We ran PET-OMat-S+D3(BJ) (machine-learned potential) on rhombohedral BiYSSe2 in R3m, No. 160 (remark: without LO-TO splitting) and found that its highest Γ-point phonon frequency is 249 cm⁻¹.
When a neutral Ge vacancy (site 2 of 3) in SnSi3CGe3 in P3m1 (32-atom cell) is calculated with DFT-PBEsol, the density of electronic states g(E) within roughly 0.4 eV on either side of the Fermi level is 0.181 states/eV per atom.